At the SevenNet-l3i5+D3(BJ) (machine-learned potential) level, monoclinic TiSiO₄ (P2) shows a V/N of 15.3 A^3/atom.
At the DFT (LDA) level, a freestanding sheet of MoReSe₄ (in the MoReS₄ lattice) shows a DOS within ~0.2 eV of EF of 0.371 states/eV per atom.